substitutional fluorine impurity (F_O) in low-density (5.24 g cm⁻³) amorphous InGaZnO4 by hybrid DFT (HSE06) (remark: a learned potential made the glass; not checked against measurements; some of its traps are shallow in r2SCAN, and may ionise in a larger cell) → standard deviation of the (+1/-1) charge transition level over sites 0.18 eV